Task: estimate the r²SCAN on HSE06 geometries result for B at the Al position next to Sc at the Al position in wurtzite aluminum nitride (space group P6₃mc) (charge -1, spin 1/2, about C1 symmetry, nucleus: Al with 4 N at 1.90 to 1.94 Å, 2.84 Å from the atom with the most spin) (remark: the isotropic part lacks core polarization).
Answer: isotropic hyperfine parameter a for ²⁷Al 25.3 MHz and ²⁷Al dipolar hyperfine coupling b (A_∥ = a_iso + 2b) 7.98 MHz